Computed values

* ordered CdSe0.5Te0.5 (P3m1), at p = 8 GPa: GW (G0W0 from PBE) calculated minimum direct band gap 1.076 eV